DFT-PBEsol predicts that the Se(1 1 1) surface in #221 (16.1 Å thick layer) (remark: doubtful) has a mean density of states in a window of roughly ±0.2 eV centred on E_F of 0.546 states/eV per atom.

DFT-HSE06 gives the Fe2PdNi6(0 0 1) surface in #12 (7.1 Å thick layer) a net spin moment of 1.34 Bohr magnetons per atom.

r2SCANh predicts that a Co substitutional on Si (site 3 of 3) in HP2-SiS2 in #14 (substituted fraction x = 1/12) has a calculated width of the largest electronic gap close to E_F of 1.455 eV, a calculated energy gap between occupied and unoccupied states of 1.455 eV, a total spin magnetic moment of the cell of 3 μB and a largest local spin magnetic moment μ_spin of 2.449 μB.

DFT-r2SCAN predicts that the MoFe4(1 0 1) surface in #139 (8.4 Å thick layer) (remark: doubtful) has a net spin moment of 2.08 Bohr magnetons per atom.

rVV10 predicts that a neutral W-site vacancy (site 1 of 4) in TaW4S9Te in #160 (45 atoms per supercell, pure elements as reference) has a formation energy E_f of 4.84 eV.

DFT (LDA) gives a Ge substitutional on Al (site 1 of 2) in Ga3Al2BAs6 in #156 (substituted fraction x = 1/6) (remark: doubtful: it includes the strain energy of another functional's geometry) a substitutional energy of 1.63 eV.

BEEF-vdW gives the Ge3Si2C(11-20) surface in #156 (9.3 Å thick layer) (remark: doubtful: it includes the strain energy of another functional's geometry) an E_surf of 0.83 J m⁻².

vdW-DF3-opt2 predicts that the HfIr2Zn(1 1 0) surface in #225 (6.6 Å thick layer) has a workfunction of 4.80 eV.

DFT-r2SCAN gives a neutral F interstitial in BiSeO3Cl in P212121 (24-atom cell) a total spin magnetic moment of the cell of 1 μB and a largest local spin magnetic moment μ_spin of 0.205 μB.

DFT-PBEsol predicts that neutral antisite Au on the Ag sublattice in CaAu10Ag2 in #2 (26 atoms per supercell, pure elements as reference) has a formation energy E_f of -0.06 eV.

PBEsol+D3 predicts that the RbNaHg2Br6(11-20) surface in #148 (7.1 Å thick layer) (remark: doubtful: the cells may differ in a second way, such as a distortion that only some of them made, so their differences needn't come from the stated change) has an EA of 4.05 eV.

SG4 gives the MgScGa(10-10) surface in #189 (6.0 Å thick layer) (remark: doubtful: it includes the strain energy of another functional's geometry) an E_surf of 1.52 J m⁻².

r2SCAN+rVV10 predicts that Au substituting for Pt in BaSrPt in F-43m (1 in 8) has a calculated energy gap between occupied and unoccupied states of 0.000 eV.

PET-OMat-S (machine-learned potential) predicts that a Ca substitutional on Co in Heusler MnCo2Si in #225 (substituted fraction x = 1/16) has a substitutional energy of 3.99 eV.

HSE12 predicts that a Co substitutional on Sn in zeta′-Au5Sn (substituted fraction x = 1/4) (remark: doubtful) has a mean density of states in a window of roughly ±0.4 eV centred on E_F of 0.271 states/eV per atom.

DFT-r2SCAN gives neutral antisite Au on the Rh sublattice in Sc3RhAu2 in #123 (24 atoms per supercell, pure elements as reference) a formation energy E_f of 0.54 eV.

SCAN gives a neutral Li interstitial in FrKCl2 in #166 (28 atoms per supercell, pure elements as reference) (remark: doubtful: it includes the strain energy of another functional's geometry) a formation energy E_f of 1.47 eV.

DFT-PBEsol predicts that the Y6BSe3S2(0 1 0) surface in #12 (11.7 Å thick layer) has an E_surf of 1.00 J m⁻².

HSE12s predicts that a neutral O interstitial in LaSc2O4 in #227 (56-atom supercell) has a mean density of states in a window of roughly ±0.4 eV centred on E_F of 0.080 states/eV per atom.

DFT-PBEsol predicts that a Zn substitutional on Al (next to 6 Al, 2 Nb, 2 Ti and 2 W) in TiNbWAl5 in #123 (substituted fraction x = 1/20) has a mean density of states in a window of roughly ±0.4 eV centred on E_F of 0.554 states/eV per atom.

DFT-r2SCAN predicts that the (001) surface of MnFeB3 in Cmcm (5.9 Å film) has a workfunction of 5.14 eV.

DFT-r2SCAN gives the PdAuSnSb(11-20) surface in #156 (8.4 Å thick layer) a mean density of states in a window of roughly ±0.2 eV centred on E_F of 0.404 states/eV per atom.

DSH gives NaBiF6 in #148 (remark: doubtful) a calculated width of the largest electronic gap close to E_F of 9.300 eV.

DFT-PBEsol predicts that a Cd substitutional on Zn (next to 4 Te) in HgZnSeTe in #115 (substituted fraction x = 1/8) has a substitutional energy of 0.13 eV.